We ran DFT (r2SCAN) on amorphous Mg40B21Ti21Zr18 (remark: a learned potential made the glass; the alloy has partly unmixed; this method failed its lab check) and found that its total thermal conductivity at 600 K is 8.14 W m-1 K-1. When amorphous TaNbBN (atomic ratio Ta:Nb:B:N = 62:6:26:6) is calculated with DFT (r2SCAN) (remark: a learned potential made the glass; this method failed its lab check), the total thermal conductivity at 600 K is 8.34 W m-1 K-1. We ran DFT (r2SCAN) on amorphous ZrSiB (atomic ratio Zr:Si:B = 79:8:13) (remark: a learned potential made the glass; this method failed its lab check) and found that its total thermal conductivity at 600 K is 9.05 W m-1 K-1. We ran DFT (r2SCAN) on amorphous ZrIrSiP (atomic ratio Zr:Ir:Si:P = 56:14:5:25) (remark: a learned potential made the glass; this method failed its lab check) and found that its total thermal conductivity at 100 K is 1.39 W m-1 K-1, its total thermal conductivity at 150 K is 1.97 W m-1 K-1, its total thermal conductivity at 200 K is 2.53 W m-1 K-1, its total thermal conductivity at 250 K is 3.08 W m-1 K-1, its total thermal conductivity at 400 K is 4.75 W m-1 K-1 and its total thermal conductivity at 500 K is 5.89 W m-1 K-1. We ran DFT (r2SCAN) on amorphous NiAuP (atomic ratio Ni:Au:P = 61:22:17) (remark: a learned potential made the glass; the alloy has partly unmixed; this method failed its lab check) and found that its total thermal conductivity at 100 K is 2.64 W m-1 K-1, its total thermal conductivity at 150 K is 3.79 W m-1 K-1, its total thermal conductivity at 200 K is 4.90 W m-1 K-1, its total thermal conductivity at 250 K is 5.97 W m-1 K-1, its total thermal conductivity at 400 K is 9.10 W m-1 K-1 and its total thermal conductivity at 500 K is 11.2 W m-1 K-1. When amorphous TiCuB (atomic ratio Ti:Cu:B = 50:29:21) is calculated with DFT (r2SCAN) (remark: a learned potential made the glass; this method failed its lab check), the total thermal conductivity at 600 K is 8.32 W m-1 K-1. We ran DFT (r2SCAN) on amorphous NiMoN (atomic ratio Ni:Mo:N = 62:15:23) (remark: a learned potential made the glass; this method failed its lab check) and found that its total thermal conductivity at 600 K is 10.3 W m-1 K-1. We ran DFT (r2SCAN) on amorphous MoWBN (atomic ratio Mo:W:B:N = 44:6:40:10) (remark: a learned potential made the glass; this method failed its lab check) and found that its total thermal conductivity at 100 K is 1.87 W m-1 K-1, its total thermal conductivity at 150 K is 2.70 W m-1 K-1, its total thermal conductivity at 200 K is 3.49 W m-1 K-1, its total thermal conductivity at 250 K is 4.25 W m-1 K-1, its total thermal conductivity at 400 K is 6.50 W m-1 K-1 and its total thermal conductivity at 500 K is 8.00 W m-1 K-1.